Simulation summary

- perovskite CaTiO3 with 2 Al for Ti and 1 O vacancy in 8 formula units, lowest arrangement found, stress-free, space group P1, pseudocubic axes a ≤ b ≤ c: r2SCAN+rVV10 (remark: this method missed its lab check; the cell is polar, so this may be a frozen ferroelectric's response) soft-mode frequency along the a axis 221 cm⁻¹, soft phonon frequency for polarization along b 139 cm⁻¹, soft phonon frequency for polarization along c 50 cm⁻¹, soft-mode dielectric strength normalised to the sum over all polar phonons (E ∥ a) 0.09, soft-mode fraction of the ionic dielectric constant along b 0.16, relative weight of the soft mode in the phonon part of the permittivity (E ∥ c) 0.56
- (Zn, Ta) co-doped rutile TiO2 with 1 Zn and 2 Ta on Ti sites in 8 formula units, Imm2 symmetry, lowest in energy of the configurations tested, relaxed at zero stress, axes as in ideal rutile (a ≤ b): PBEsol (remark: the same calculation in r2SCAN+rVV10 missed its lab check; functionals disagree on whether it's polar; the cell is polar, so this may be a frozen ferroelectric's response; undoped rutile TiO2 comes out much too soft) soft-mode frequency along the a axis 47 cm⁻¹, soft phonon frequency for polarization along b 47 cm⁻¹, soft phonon frequency for polarization along c 76 cm⁻¹, soft-mode dielectric strength normalised to the sum over all polar phonons (E ∥ a) 0.33, soft-mode fraction of the ionic dielectric constant along b 0.33, relative weight of the soft mode in the phonon part of the permittivity (E ∥ c) 0.45
- (Pb, Ta) co-doped rutile TiO2 with 1 Pb and 2 Ta on Ti sites in 8 formula units, energetically most favorable arrangement found, stress-free monoclinic cell (Cm), referred to ideal rutile axes with a ≤ b: PBEsol (remark: the same calculation in r2SCAN+rVV10 missed its lab check; the cell is polar, so this may be a frozen ferroelectric's response; undoped rutile TiO2 comes out much too soft) soft-mode frequency along the a axis 191 cm⁻¹, soft phonon frequency for polarization along b 191 cm⁻¹, soft phonon frequency for polarization along c 169 cm⁻¹, soft-mode dielectric strength normalised to the sum over all polar phonons (E ∥ a) 0.18, soft-mode fraction of the ionic dielectric constant along b 0.18, relative weight of the soft mode in the phonon part of the permittivity (E ∥ c) 0.23
- perovskite SrTiO3 with 2 Y substituting for Ti and 1 O vacancy per 8 formula units, zero-stress geometry in P1, lowest-energy atomic arrangement found, axes chosen so that a_pc ≤ b_pc ≤ c_pc: r2SCAN+rVV10 (remark: this method missed its lab check; the cell is polar, so this may be a frozen ferroelectric's response; omits the quantum motion that keeps real SrTiO3 non-polar) soft-mode frequency along the a axis 162 cm⁻¹, soft phonon frequency for polarization along b 173 cm⁻¹, soft phonon frequency for polarization along c 72 cm⁻¹, soft-mode dielectric strength normalised to the sum over all polar phonons (E ∥ a) 0.11, soft-mode fraction of the ionic dielectric constant along b 0.10, relative weight of the soft mode in the phonon part of the permittivity (E ∥ c) 0.09
- (Y, F) co-doped rutile TiO2 with 1 Y replacing Ti and 1 F replacing O in 8 formula units, energetically most favorable arrangement found, stress-free monoclinic cell (Cm), referred to ideal rutile axes with a ≤ b: PBEsol (remark: the same calculation in r2SCAN+rVV10 missed its lab check; undoped rutile TiO2 comes out much too soft) soft-mode frequency along the a axis 176 cm⁻¹, soft phonon frequency for polarization along b 176 cm⁻¹, soft phonon frequency for polarization along c 117 cm⁻¹, soft-mode dielectric strength normalised to the sum over all polar phonons (E ∥ a) 0.63, soft-mode fraction of the ionic dielectric constant along b 0.63, relative weight of the soft mode in the phonon part of the permittivity (E ∥ c) 0.29
- anatase TiO2 with 2 In for Ti and 2 Cl for O in 8 formula units, lowest arrangement found, stress-free, space group Cm, the ideal anatase cell's axes a ≤ b: r2SCAN+rVV10 (remark: this method missed its lab check; the anatase cell is probably only metastable) soft-mode frequency along the a axis 278 cm⁻¹, soft phonon frequency for polarization along b 64 cm⁻¹, soft phonon frequency for polarization along c 321 cm⁻¹, soft-mode dielectric strength normalised to the sum over all polar phonons (E ∥ a) 0.29, soft-mode fraction of the ionic dielectric constant along b 0.21, relative weight of the soft mode in the phonon part of the permittivity (E ∥ c) 0.10
- rutile-type TiO2 with 2 substitutional Al on the Ti sublattice and 1 vacancy on the O sublattice per 8-formula-unit cell, energetically most favorable arrangement found, stress-free monoclinic cell (Cm), referred to ideal rutile axes with a ≤ b: PBEsol (remark: the same calculation in r2SCAN+rVV10 missed its lab check; a lower form of the rutile cell exists; undoped rutile TiO2 comes out much too soft) soft-mode frequency along the a axis 264 cm⁻¹, soft phonon frequency for polarization along b 264 cm⁻¹, soft phonon frequency for polarization along c 129 cm⁻¹, soft-mode dielectric strength normalised to the sum over all polar phonons (E ∥ a) 0.17, soft-mode fraction of the ionic dielectric constant along b 0.17, relative weight of the soft mode in the phonon part of the permittivity (E ∥ c) 0.42
- In-substituted anatase TiO2 with 2 In on the Ti sublattice and 1 vacancy on the O sublattice per 16 f.u., most stable configuration found, fully relaxed, Pm symmetry, ideal anatase axes, a ≤ b: r2SCAN+rVV10 (remark: this method missed its lab check) soft-mode frequency along the a axis 255 cm⁻¹, soft phonon frequency for polarization along b 83 cm⁻¹, soft phonon frequency for polarization along c 313 cm⁻¹, soft-mode dielectric strength normalised to the sum over all polar phonons (E ∥ a) 0.44, soft-mode fraction of the ionic dielectric constant along b 0.18, relative weight of the soft mode in the phonon part of the permittivity (E ∥ c) 0.41
- perovskite phase of BaTiO3, (111) film at +2% biaxial strain, space group Cm, pseudocubic axes a ≤ b ≤ c: PBEsol (remark: the same calculation in r2SCAN+rVV10 missed its lab check; the cell is polar, so this may be a frozen ferroelectric's response; r2SCAN+rVV10 missed a lab check of how strain shifts anatase's soft mode) soft-mode frequency along the a axis 150 cm⁻¹, soft phonon frequency for polarization along b 144 cm⁻¹, soft phonon frequency for polarization along c 144 cm⁻¹, soft-mode dielectric strength normalised to the sum over all polar phonons (E ∥ a) 0.20, soft-mode fraction of the ionic dielectric constant along b 0.20, relative weight of the soft mode in the phonon part of the permittivity (E ∥ c) 0.20
- layered Ruddlesden-Popper perovskite Sr5Ti4O13, (001) film at -2% biaxial strain, space group Ccce, the ideal Ruddlesden-Popper cell's axes a ≤ b: r2SCAN+rVV10 (remark: this method missed its lab check; r2SCAN+rVV10 missed a lab check of how strain shifts anatase's soft mode) soft-mode frequency along the a axis 137 cm⁻¹, soft phonon frequency for polarization along b 137 cm⁻¹, soft phonon frequency for polarization along c 178 cm⁻¹, soft-mode dielectric strength normalised to the sum over all polar phonons (E ∥ a) 0.17, soft-mode fraction of the ionic dielectric constant along b 0.17, relative weight of the soft mode in the phonon part of the permittivity (E ∥ c) 0.76
- perovskite phase of CaHfO3, Pnma, stress-free, axes a_pc ≤ b_pc ≤ c_pc: r2SCAN+rVV10 (remark: this method missed its lab check) soft-mode frequency along the a axis 91 cm⁻¹, soft phonon frequency for polarization along b 192 cm⁻¹, soft phonon frequency for polarization along c 192 cm⁻¹, soft-mode dielectric strength normalised to the sum over all polar phonons (E ∥ a) 0.21, soft-mode fraction of the ionic dielectric constant along b 0.26, relative weight of the soft mode in the phonon part of the permittivity (E ∥ c) 0.26
- rutile TiO2 with 1 In for Ti and 1 F for O in 8 formula units, lowest arrangement found, stress-free, space group Cm, the ideal rutile cell's axes a ≤ b: r2SCAN+rVV10 (remark: this method missed its lab check; undoped rutile TiO2 comes out much too soft) soft-mode frequency along the a axis 50 cm⁻¹, soft phonon frequency for polarization along b 50 cm⁻¹, soft phonon frequency for polarization along c 203 cm⁻¹, soft-mode dielectric strength normalised to the sum over all polar phonons (E ∥ a) 0.37, soft-mode fraction of the ionic dielectric constant along b 0.37, relative weight of the soft mode in the phonon part of the permittivity (E ∥ c) 0.18
- anatase TiO2 with 2 Sb for Ti and 2 N for O in 8 formula units, lowest arrangement found, stress-free, space group Pmm2, the ideal anatase cell's axes a ≤ b: r2SCAN+rVV10 (remark: this method missed its lab check; functionals disagree on whether it's polar; the cell is polar, so this may be a frozen ferroelectric's response) soft-mode frequency along the a axis 135 cm⁻¹, soft phonon frequency for polarization along b 39 cm⁻¹, soft phonon frequency for polarization along c 358 cm⁻¹, soft-mode dielectric strength normalised to the sum over all polar phonons (E ∥ a) 0.26, soft-mode fraction of the ionic dielectric constant along b 0.65, relative weight of the soft mode in the phonon part of the permittivity (E ∥ c) 0.29
- perovskite CaTiO3 with 3 Zr for Ti in 8 formula units, one quasi-random cell, stress-free, space group P1, pseudocubic axes a ≤ b ≤ c: PBEsol (remark: the same calculation in r2SCAN+rVV10 missed its lab check; the cell is polar, so this may be a frozen ferroelectric's response) soft-mode frequency along the a axis 78 cm⁻¹, soft phonon frequency for polarization along b 107 cm⁻¹, soft phonon frequency for polarization along c 212 cm⁻¹, soft-mode dielectric strength normalised to the sum over all polar phonons (E ∥ a) 0.13, soft-mode fraction of the ionic dielectric constant along b 0.17, relative weight of the soft mode in the phonon part of the permittivity (E ∥ c) 0.12
- anatase TiO2 co-doped with 1 Y and 1 Sb on Ti sites per 8 formula units, energetically preferred among sampled configurations, mechanically free, P1 structure, axes a ≤ b of the anatase parent cell: PBEsol (remark: the same calculation in r2SCAN+rVV10 missed its lab check; functionals disagree on whether it's polar; the cell is polar, so this may be a frozen ferroelectric's response) soft-mode frequency along the a axis 61 cm⁻¹, soft phonon frequency for polarization along b 131 cm⁻¹, soft phonon frequency for polarization along c 271 cm⁻¹, soft-mode dielectric strength normalised to the sum over all polar phonons (E ∥ a) 0.11, soft-mode fraction of the ionic dielectric constant along b 0.37, relative weight of the soft mode in the phonon part of the permittivity (E ∥ c) 0.13
- SrTiO3 (perovskite, 4 f.u. cell, 1 Ba in place of Sr), Pm phase under (110) epitaxial strain of 0%, referred to pseudocubic axes a ≤ b: LDA (remark: the same calculation in r2SCAN+rVV10 missed its lab check; for one orientation of the dopants; the cell is polar, so this may be a frozen ferroelectric's response; its symmetry isn't settled; r2SCAN+rVV10 missed a lab check of how strain shifts anatase's soft mode; omits the quantum motion that keeps real SrTiO3 non-polar) soft-mode frequency along the a axis 65 cm⁻¹, soft phonon frequency for polarization along b 65 cm⁻¹, soft phonon frequency for polarization along c 65 cm⁻¹, soft-mode dielectric strength normalised to the sum over all polar phonons (E ∥ a) 0.11, soft-mode fraction of the ionic dielectric constant along b 0.11, relative weight of the soft mode in the phonon part of the permittivity (E ∥ c) 0.87
- layered Ruddlesden-Popper perovskite Ca3Zr2O7, (001) film at -2% biaxial strain, space group Cmc21, the ideal Ruddlesden-Popper cell's axes a ≤ b: r2SCAN+rVV10 (remark: this method missed its lab check; r2SCAN+rVV10 missed a lab check of how strain shifts anatase's soft mode) soft-mode frequency along the a axis 99 cm⁻¹, soft phonon frequency for polarization along b 99 cm⁻¹, soft phonon frequency for polarization along c 87 cm⁻¹, soft-mode dielectric strength normalised to the sum over all polar phonons (E ∥ a) 0.17, soft-mode fraction of the ionic dielectric constant along b 0.17, relative weight of the soft mode in the phonon part of the permittivity (E ∥ c) 0.37
- BaTiO3 (perovskite, 8 f.u. cell, 4 Zr in place of Ti), stress-free SQS, single configuration, sp. gr. Cc, pseudocubic c ≥ b ≥ a: r2SCAN+rVV10 (remark: this method missed its lab check; the cell is polar, so this may be a frozen ferroelectric's response) soft-mode frequency along the a axis 118 cm⁻¹, soft phonon frequency for polarization along b 109 cm⁻¹, soft phonon frequency for polarization along c 109 cm⁻¹, soft-mode dielectric strength normalised to the sum over all polar phonons (E ∥ a) 0.47, soft-mode fraction of the ionic dielectric constant along b 0.23, relative weight of the soft mode in the phonon part of the permittivity (E ∥ c) 0.23
- rutile-type TiO2 with 1 substitutional Mg on the Ti sublattice and 1 vacancy on the O sublattice per 8-formula-unit cell, lowest-energy config. found, fully strained (101) epi film on RuO2, SG P1, ideal rutile a, b, c axes: PBEsol (remark: the same calculation in r2SCAN+rVV10 missed its lab check; for one orientation of the dopants; the cell is polar, so this may be a frozen ferroelectric's response; r2SCAN+rVV10 missed a lab check of how strain shifts anatase's soft mode; undoped rutile TiO2 comes out much too soft) soft-mode frequency along the a axis 83 cm⁻¹, soft phonon frequency for polarization along b 83 cm⁻¹, soft phonon frequency for polarization along c 95 cm⁻¹, soft-mode dielectric strength normalised to the sum over all polar phonons (E ∥ a) 0.14, soft-mode fraction of the ionic dielectric constant along b 0.12, relative weight of the soft mode in the phonon part of the permittivity (E ∥ c) 0.21
- Ruddlesden-Popper Sr4Ti3O10 with 2 Al for Ti and 1 O vacancy in 2 formula units, lowest arrangement found, stress-free, space group Amm2, the ideal Ruddlesden-Popper cell's axes a ≤ b: r2SCAN+rVV10 (remark: this method missed its lab check) soft-mode frequency along the a axis 166 cm⁻¹, soft phonon frequency for polarization along b 166 cm⁻¹, soft phonon frequency for polarization along c 179 cm⁻¹, soft-mode dielectric strength normalised to the sum over all polar phonons (E ∥ a) 0.14, soft-mode fraction of the ionic dielectric constant along b 0.14, relative weight of the soft mode in the phonon part of the permittivity (E ∥ c) 0.30
- layered Ruddlesden-Popper perovskite Ba3Ti2O7, (001) film at 0% biaxial strain, space group Fmm2, the ideal Ruddlesden-Popper cell's axes a ≤ b: PBEsol (remark: the same calculation in r2SCAN+rVV10 missed its lab check; functionals disagree on how polar it is; the cell is polar, so this may be a frozen ferroelectric's response; r2SCAN+rVV10 missed a lab check of how strain shifts anatase's soft mode) soft-mode frequency along the a axis 144 cm⁻¹, soft phonon frequency for polarization along b 144 cm⁻¹, soft phonon frequency for polarization along c 136 cm⁻¹, soft-mode dielectric strength normalised to the sum over all polar phonons (E ∥ a) 0.53, soft-mode fraction of the ionic dielectric constant along b 0.53, relative weight of the soft mode in the phonon part of the permittivity (E ∥ c) 0.10
- anatase TiO2 with 1 Be for Ti and 2 Ta for Ti in 16 formula units, lowest arrangement found, stress-free, space group P1, the ideal anatase cell's axes a ≤ b: r2SCAN+rVV10 (remark: this method missed its lab check; the cell is polar, so this may be a frozen ferroelectric's response) soft-mode frequency along the a axis 252 cm⁻¹, soft phonon frequency for polarization along b 258 cm⁻¹, soft phonon frequency for polarization along c 319 cm⁻¹, soft-mode dielectric strength normalised to the sum over all polar phonons (E ∥ a) 0.32, soft-mode fraction of the ionic dielectric constant along b 0.11, relative weight of the soft mode in the phonon part of the permittivity (E ∥ c) 0.11
- rutile-based superlattice of TiO2 and ZrO2 layered parallel to the (110) plane, alternating 2 and 1 cation layers, zero stress, space group P-1, ideal rutile axes with a ≤ b: PBEsol (remark: the same calculation in r2SCAN+rVV10 missed its lab check; the rutile cell can't hold a distortion that may lower it; undoped rutile TiO2 comes out much too soft) soft-mode frequency along the a axis 143 cm⁻¹, soft phonon frequency for polarization along b 143 cm⁻¹, soft phonon frequency for polarization along c 89 cm⁻¹, soft-mode dielectric strength normalised to the sum over all polar phonons (E ∥ a) 0.46, soft-mode fraction of the ionic dielectric constant along b 0.56, relative weight of the soft mode in the phonon part of the permittivity (E ∥ c) 0.15
- anatase TiO2:Sc,Cl (1 Sc replacing Ti, 1 Cl replacing O, 8-formula-unit cell), energetically preferred among sampled configurations, mechanically free, P1 structure, axes a ≤ b of the anatase parent cell: PBEsol (remark: the same calculation in r2SCAN+rVV10 missed its lab check; functionals give different space groups; the cell is polar, so this may be a frozen ferroelectric's response) soft-mode frequency along the a axis 137 cm⁻¹, soft phonon frequency for polarization along b 55 cm⁻¹, soft phonon frequency for polarization along c 335 cm⁻¹, soft-mode dielectric strength normalised to the sum over all polar phonons (E ∥ a) 0.29, soft-mode fraction of the ionic dielectric constant along b 0.38, relative weight of the soft mode in the phonon part of the permittivity (E ∥ c) 0.21
- a (001) superlattice of rutile TiO2 and ZrO2, 1 and 1 cation planes in turn, stress-free, space group Cmc21, the ideal rutile cell's axes a ≤ b: PBEsol (remark: the same calculation in r2SCAN+rVV10 missed its lab check; the cell is polar, so this may be a frozen ferroelectric's response; undoped rutile TiO2 comes out much too soft) soft-mode frequency along the a axis 177 cm⁻¹, soft phonon frequency for polarization along b 177 cm⁻¹, soft phonon frequency for polarization along c 61 cm⁻¹, soft-mode dielectric strength normalised to the sum over all polar phonons (E ∥ a) 0.35, soft-mode fraction of the ionic dielectric constant along b 0.35, relative weight of the soft mode in the phonon part of the permittivity (E ∥ c) 0.22
- hafnium-alloyed rutile TiO2 containing 1 Hf in place of Ti per 16 formula units, stress-free, space group Fmmm, the ideal rutile cell's axes a ≤ b: r2SCAN+rVV10 (remark: this method missed its lab check; functionals disagree on whether it's polar; undoped rutile TiO2 comes out much too soft) soft-mode frequency along the a axis 28 cm⁻¹, soft phonon frequency for polarization along b 28 cm⁻¹, soft phonon frequency for polarization along c 38 cm⁻¹, soft-mode dielectric strength normalised to the sum over all polar phonons (E ∥ a) 0.49, soft-mode fraction of the ionic dielectric constant along b 0.49, relative weight of the soft mode in the phonon part of the permittivity (E ∥ c) 0.70
- anatase TiO2:Ca,H (1 Ca replacing Ti, 2 interstitial H, 8-formula-unit cell), energetically preferred among sampled configurations, mechanically free, P1 structure, axes a ≤ b of the anatase parent cell: PBEsol (remark: the same calculation in r2SCAN+rVV10 missed its lab check; the cell is polar, so this may be a frozen ferroelectric's response) soft-mode frequency along the a axis 263 cm⁻¹, soft phonon frequency for polarization along b 115 cm⁻¹, soft phonon frequency for polarization along c 259 cm⁻¹, soft-mode dielectric strength normalised to the sum over all polar phonons (E ∥ a) 0.15, soft-mode fraction of the ionic dielectric constant along b 0.25, relative weight of the soft mode in the phonon part of the permittivity (E ∥ c) 0.25
- SrTiO3 (perovskite, 4 f.u. cell, 1 Hf in place of Ti), (111) film biaxially strained by 0%, P1 structure, pseudo-cubic cell with a ≤ b ≤ c: r2SCAN+rVV10 (remark: this method missed its lab check; for one orientation of the dopants; the cell is polar, so this may be a frozen ferroelectric's response; r2SCAN+rVV10 missed a lab check of how strain shifts anatase's soft mode; omits the quantum motion that keeps real SrTiO3 non-polar) soft-mode frequency along the a axis 85 cm⁻¹, soft phonon frequency for polarization along b 85 cm⁻¹, soft phonon frequency for polarization along c 168 cm⁻¹, soft-mode dielectric strength normalised to the sum over all polar phonons (E ∥ a) 0.31, soft-mode fraction of the ionic dielectric constant along b 0.55, relative weight of the soft mode in the phonon part of the permittivity (E ∥ c) 0.14
- hafnium-alloyed rutile TiO2 containing 1 Hf in place of Ti per 8 formula units, (001) film biaxially strained by -2%, space group C2/m, indexed on the ideal rutile cell with a ≤ b: PBEsol (remark: the same calculation in r2SCAN+rVV10 missed its lab check; r2SCAN+rVV10 missed a lab check of how strain shifts anatase's soft mode; undoped rutile TiO2 comes out much too soft) soft-mode frequency along the a axis 51 cm⁻¹, soft phonon frequency for polarization along b 51 cm⁻¹, soft phonon frequency for polarization along c 51 cm⁻¹, soft-mode dielectric strength normalised to the sum over all polar phonons (E ∥ a) 0.23, soft-mode fraction of the ionic dielectric constant along b 0.23, relative weight of the soft mode in the phonon part of the permittivity (E ∥ c) 0.47
- rutile-type TiO2 with 2 substitutional Ga on the Ti sublattice and 1 vacancy on the O sublattice per 8-formula-unit cell, SnO2-clamped (110) epitaxial film, most stable arrangement identified, space group P1, ideal rutile axis convention with a ≤ b: r2SCAN+rVV10 (remark: this method missed its lab check; for one orientation of the dopants; the cell is polar, so this may be a frozen ferroelectric's response; r2SCAN+rVV10 missed a lab check of how strain shifts anatase's soft mode; undoped rutile TiO2 comes out much too soft) soft-mode frequency along the a axis 267 cm⁻¹, soft phonon frequency for polarization along b 185 cm⁻¹, soft phonon frequency for polarization along c 94 cm⁻¹, soft-mode dielectric strength normalised to the sum over all polar phonons (E ∥ a) 0.15, soft-mode fraction of the ionic dielectric constant along b 0.10, relative weight of the soft mode in the phonon part of the permittivity (E ∥ c) 0.10
- anatase-type TiO2 with 1 Zn on the Ti sublattice and 1 Zn in interstitial positions per 8 formula units, energetically preferred among sampled configurations, mechanically free, P1 structure, axes a ≤ b of the anatase parent cell: r2SCAN+rVV10 (remark: this method missed its lab check; the cell is polar, so this may be a frozen ferroelectric's response) soft-mode frequency along the a axis 271 cm⁻¹, soft phonon frequency for polarization along b 225 cm⁻¹, soft phonon frequency for polarization along c 261 cm⁻¹, soft-mode dielectric strength normalised to the sum over all polar phonons (E ∥ a) 0.19, soft-mode fraction of the ionic dielectric constant along b 0.18, relative weight of the soft mode in the phonon part of the permittivity (E ∥ c) 0.12
- rutile phase of TiO2, (101) film at +2% biaxial strain, space group P1, the ideal rutile cell's axes: r2SCAN+rVV10 (remark: this method missed its lab check; its symmetry isn't settled; r2SCAN+rVV10 missed a lab check of how strain shifts anatase's soft mode; undoped rutile TiO2 comes out much too soft) soft-mode frequency along the a axis 91 cm⁻¹, soft phonon frequency for polarization along b 81 cm⁻¹, soft phonon frequency for polarization along c 91 cm⁻¹, soft-mode dielectric strength normalised to the sum over all polar phonons (E ∥ a) 0.44, soft-mode fraction of the ionic dielectric constant along b 0.16, relative weight of the soft mode in the phonon part of the permittivity (E ∥ c) 0.50